Simulation summary

With DFT (r2SCAN), we obtain for the Cd2MgSe3 (010) surface in #44 (film thickness 6.4 Å) a surface energy σ of 0.41 J/m2.
With r2SCAN+rVV10, we obtain for the CrRh (110) surface in #123 (film thickness 9.2 Å) (remark: doubtful: it includes the strain energy of another functional's geometry) a surface energy σ of 1.89 J/m2.
Calculations on the CGe5Si4 (11-20) surface in #160 (film thickness 3.8 Å) with HISS (remark: doubtful: it includes the strain energy of another functional's geometry) yield a surface energy σ of 0.84 J/m2.
With DFT-PBEsol, we obtain for the O6PtSr2Ti (100) surface in #87 (film thickness 5.5 Å) a surface energy σ of 1.18 J/m2.
With DFT (r2SCAN), we obtain for the Cu4Ni4Rh (001) surface in #139 (film thickness 5.3 Å) (remark: doubtful: it includes the strain energy of another functional's geometry) a surface energy σ of 2.09 J/m2.
Calculations on the AlB2CoMn (010) surface in #38 (film thickness 10.1 Å) with SevenNet-l3i5 (machine-learned potential) yield a surface energy σ of 2.63 J/m2.
Calculations on the NiO4Te (110) surface in #74 (film thickness 6.4 Å) with hybrid DFT (HSE06) (remark: not the ground state) yield a surface energy σ of 1.22 J/m2.
Calculations on the Fe4Ge6Hf (001) surface in #121 (film thickness 8.6 Å) with DFT (LDA) (remark: doubtful: it includes the strain energy of another functional's geometry) yield a surface energy σ of 2.25 J/m2.